Simulation summary

| Crystal | Symmetry | Case | Functional | Remark | Result |
|---|---|---|---|---|---|
| ScNi₂Si₂ | I4/mmm | Co_Ni defect, 25% Co-doped | DFT (PBE) | - | mean density of states in a window of roughly ±0.4 eV centred on EF 0.652 states/eV per atom; spin polarisation near the Fermi level 0.33 %; cell spin magnetic moment 0.910 μ_B; maximum local spin moment 0.534 μ_B |
| Cs₂Te(001) surface | Pnma | film thickness 11.4 Å | PET-MAD-S 1.6 (machine-learned potential) | - | surface energy γ 0.19 J/m^2 |
| Ge₇Si₅ | Cm | - | DFT (PBEsol) | - | formation energy 0.03 eV per atom |
| PdNi₂ | C2/c | - | EAM (force field) | - | volume per atom 12.4 Å^3/atom |
| Sn2S3Se | Cm | sheet, 1 layer | PBE+D3(BJ) | doubtful | CBM effective mass 0.36 m0 |
| FePtPd₂Ni₂(100) surface | C2 | film thickness 8.7 Å | DFT (PBEsol) | - | magnetization M 0.90 μB per atom |
| ReGe2 | C2/m | (100) surface, 4.0 Å film | DFT (r2SCAN) | - | mean NN distance 2.496 Å; separation of the film's two opposite outermost atomic planes 2.083 Å; minimum interatomic distance 2.494 Å |
| In₃NAsSb | P3m1 | neutral v_N defect, cell size N_atoms = 24 | PBE+D3 | - | mean density of states in a window of roughly ±0.4 eV centred on EF 0.289 states/eV per atom |
| CaMn₂P₂(112̄0) surface | P3̄m1 | film thickness 5.6 Å | DFT (PBE) | doubtful: it includes the strain energy of another functional's geometry | surface energy γ 1.26 J/m^2 |
| MgCdSe2 | P3m1 | neutral H interstitial, 36-atom cell | hybrid DFT (HSE06) | doubtful | cell spin magnetic moment 1 μ_B |
| WMoSi4 | Cmme | neutral W vacancy, 36-atom cell, from the pure elements | DFT (PBEsol) | - | E_f 3.41 eV |
| beta-Sb₂O₃(001) surface | - | film thickness 8.1 Å | DFT (PBE) | doubtful: it includes the strain energy of another functional's geometry | surface energy γ 0.80 J/m^2 |
| ordered Ge₀.₅Si₀.₅O₂ | P2₁ | - | DFT (PBE) | - | lattice parameter a 5.064 Å; b 5.101 Å; unit-cell parameter c 7.136 Å; volumetric mass density 2.968 g/cm^3; mean NN distance 1.685 Å; angle β between the conventional lattice vectors a and c 90.27 ° |
| In₃AsSb₂(010) surface | Imm2 | film thickness 6.8 Å | DFT (PBEsol) | - | IP 4.77 eV |
| Hf₂Zr₃NbN₆ | P2/m | S_N defect (next to 1 Hf, 1 Nb and 4 Zr), 1/12 substitution | DFT (PBEsol) | - | substitutional energy 2.54 eV |
| ordered Sc₀.₅In₀.₅N | R3̄m | - | DFT (PBE) | - | elastic Debye temperature θD 572.5 K |